DFT results

Q: What does DFT-LDA give for Ru2MoZrN2 (P4mm, No. 99) (at 4 GPa)?
A: The change in volume is -1.518 %.